- non-crystalline InGaZnO4 with 6.9 surface OH groups per square nanometer, reaction O-H* + Ru(EtCp)2 → O-Ru(EtCp)* + EtCpH (Ru(EtCp)2 = bis(ethylcyclopentadienyl)ruthenium), supercell area of 1.16 nm²: optB88-vdW//r2SCAN+rVV10 (remark: r2SCAN+rVV10 missed its lab check on barriers; crowded by its periodic images; one patch of a glass that a learned potential made; the slab has a lower form) activation barrier from the adsorbed state 1.73 eV